Simulation summary

* ordered W$_{0.8}$Mo$_{0.2}$C [#187]: optB88-vdW B$_0$ 376 GPa
* MgIn$_2$Se$_2$Te$_2$ [#5]: PBE0-1/3 B$_0$ 27 GPa
* Fe$_2$Ni$_3$ [#12]: r2SCAN meta-GGA B$_0$ 199 GPa
* Lu$_6$Al$_2$N [#225]: r2SCAN meta-GGA B$_0$ 74 GPa
* ScNi$_6$Si$_6$ [#191]: HSE06 hybrid DFT B$_0$ 185 GPa
* Sc$_2$BiSbSe$_6$ [#8]: rVV10 B$_0$ 38 GPa
* NiPd$_7$Cu$_2$ [#38]: EAM (force field) B$_0$ 172 GPa
* TiNb$_3$Ga$_2$ [#65]: PET-OMAD-S (machine-learned potential) B$_0$ 142 GPa
* NbCu$_2$Zn$_3$ [#123]: MACE-MPA-0 (machine-learned potential) (remark: doubtful: it relaxed to a cell whose proportions differ from the given one's by over 8%) B$_0$ 133 GPa
* Zr2PdAl [P4/mmm]: DFT (PBEsol) B$_0$ 126 GPa
* Ti$_6$SnGePt [#174]: PET-OMat-S (machine-learned potential) B$_0$ 125 GPa
* Nb2AsP [Cm]: PET-MAD-S 1.6 (machine-learned potential) B$_0$ 163 GPa
* HfGeO$_4$ (hafnium germanate) [#141]: MACE-MPA-0+D3(BJ) (machine-learned potential) B$_0$ 210 GPa; vs observed: HfGeO4 (I41/a): bulk modulus = 242 GPa
* Y$_4$PdAg$_2$Ga [#166]: DFT (PBEsol) B$_0$ 81 GPa
* Ba$_4$S$_3$O [#215]: r2SCAN meta-GGA B$_0$ 34 GPa
* Nb$_5$VNi$_2$ [#115]: r2SCAN meta-GGA B$_0$ 193 GPa